1. a-In–Ga–Zn–O with cation ratio In:Ga:Zn = 5:1:6, O atom (bonded to 1 In and 3 Zn at 1.93 to 2.19 Å), pristine, quenched model 1: r²SCAN with semicore states (remark: such values missed their lab check; a learned potential made the glass) C_Q(¹⁷O) -2.41 MHz